Compound & Case & Functional & Remark & Result \\
\hline
a-InGaZnO₄ model prepared by cooling at 3 K/ps & O atom (bonded to 2 Ga and 1 Zn; 3.94 Å from the defect) at an O vacancy holding two H (charge 0; as two H on metals; the missing O was bonded to 2 In and 1 Zn; nearest metals In at 2.0 Å, In at 2.1 Å, Zn at 2.2 Å, Ga at 2.9 Å and Zn at 3.3 Å) & DFT (r2SCAN) & not checked against measurements; a learned potential made the glass; with the core hole its sign may differ & initial-state O 1s binding-energy shift (relative to its element's mean in the defect-free film) -0.30 eV; initial-state O 1s binding-energy shift (relative to the same atom without the defect) 0.04 eV \\
amorphous ternary oxide containing gallium and zinc in a mole ratio of 2 to 1 & O atom (bonded to 2 Ga and 1 Zn; 3.99 Å from the defect) at interstitial H (charge -1; as a hydroxyl; nearest metals Ga at 2.4 Å, Ga at 2.4 Å, Ga at 2.5 Å, Ga at 2.5 Å and Ga at 2.6 Å) & DFT (r2SCAN) & not checked against measurements; a learned potential made the glass; metals trap two of the electrons, and in HSE06 such forms are almost never as stable as charge +1; without the cell's charged background, about 0.2 eV higher per unit of positive charge; with the core hole its sign may differ & initial-state O 1s binding-energy shift (relative to its element's mean in the defect-free film) 0.14 eV; initial-state O 1s binding-energy shift (relative to the same atom without the defect) 0.06 eV \\
amorphous In-Ga-Zn oxide (In:Ga:Zn = 3:2:1) & O atom (bonded to 3 Ga; 3.18 Å from the defect) at interstitial H (charge +1; as a hydroxyl; nearest metals Ga at 2.4 Å, Zn at 2.5 Å, Ga at 3.1 Å, In at 3.2 Å and Zn at 3.7 Å) & DFT (r2SCAN) & not checked against measurements; a learned potential made the glass; without the cell's charged background, about 0.2 eV higher per unit of positive charge; with the core hole its sign may differ & initial-state O 1s binding-energy shift (relative to its element's mean in the defect-free film) 0.28 eV; initial-state O 1s binding-energy shift (relative to the same atom without the defect) 0.08 eV \\
non-crystalline In–Ga–Zn oxide with [In]:[Ga]:[Zn] = 2:2:1 & O atom (neighbours Ga at 1.87 Å (which has 4 O), Ga at 1.87 Å (5 O), Ga at 1.90 Å (5 O)), undefected host, quenched structure no. 2 & DFT (r2SCAN) & not checked against measurements; a learned potential made the glass & initial-state O 1s binding-energy shift (relative to its element's mean in the defect-free film) 0.60 eV \\
non-crystalline In–Ga–Zn oxide with [In]:[Ga]:[Zn] = 2:1:2 & O atom (neighbours Ga at 1.84 Å (which has 5 O), Zn at 1.91 Å (4 O), In at 2.13 Å (5 O); 2.62 Å from the defect) at interstitial H (charge -1; as H on metal; nearest metals Zn at 1.8 Å, In at 1.9 Å, Zn at 2.4 Å, In at 3.3 Å and Zn at 3.4 Å) & DFT (r2SCAN) & not checked against measurements; a learned potential made the glass; usually not the lowest form at this charge; without the cell's charged background, about 0.2 eV higher per unit of positive charge; with the core hole its sign may differ & initial-state O 1s binding-energy shift (relative to its element's mean in the defect-free film) -0.70 eV; initial-state O 1s binding-energy shift (relative to the same atom without the defect) -0.61 eV \\
amorphous In-Ga-Zn oxide (In:Ga:Zn = 5:1:6) & O atom (bonded to 1 In and 3 Zn; 3.00 Å from the defect) at an O vacancy holding one H (charge -1; as H on metal; the missing O was bonded to 1 In, 1 Ga and 1 Zn; nearest metals Ga at 1.8 Å, Zn at 2.1 Å, In at 2.7 Å, In at 3.0 Å and Zn at 3.0 Å) & DFT (r2SCAN) & not checked against measurements; a learned potential made the glass; it may ionize in a larger cell; metals trap two of the electrons, and in HSE06 such forms are almost never as stable as charge +1; includes a lasting rearrangement of the glass; without the cell's charged background, about 0.2 eV higher per unit of positive charge; with the core hole its sign may differ & initial-state O 1s binding-energy shift (relative to its element's mean in the defect-free film) 0.21 eV; initial-state O 1s binding-energy shift (relative to the same atom without the defect) 0.14 eV \\
non-crystalline In–Ga–Zn oxide with [In]:[Ga]:[Zn] = 1:1:4 & O atom (bonded to 1 In and 3 Zn; 2.95 Å from the defect) at an O vacancy (charge +2; the missing O was bonded to 2 In and 2 Zn; nearest metals Zn at 2.4 Å, In at 2.4 Å, In at 2.4 Å, Zn at 2.9 Å and Zn at 3.4 Å) & DFT (r2SCAN) & not checked against measurements; a learned potential made the glass; without the cell's charged background, about 0.2 eV higher per unit of positive charge; with the core hole its sign may differ & initial-state O 1s binding-energy shift (relative to its element's mean in the defect-free film) 0.12 eV; initial-state O 1s binding-energy shift (relative to the same atom without the defect) 0.31 eV \\
non-crystalline In–Ga–Zn oxide with [In]:[Ga]:[Zn] = 1:3:2 & O atom (bonded to 1 In, 1 Ga and 2 Zn; 3.39 Å from the defect) at an O vacancy holding one H (charge +1; as H on metal; the missing O was bonded to 2 Ga and 1 Zn; nearest metals Ga at 1.9 Å, Zn at 1.9 Å, Ga at 2.4 Å, Ga at 3.7 Å and Zn at 3.9 Å) & DFT (r2SCAN) & not checked against measurements; a learned potential made the glass; without the cell's charged background, about 0.2 eV higher per unit of positive charge; with the core hole its sign may differ & initial-state O 1s binding-energy shift (relative to its element's mean in the defect-free film) -0.11 eV; initial-state O 1s binding-energy shift (relative to the same atom without the defect) 0.13 eV \\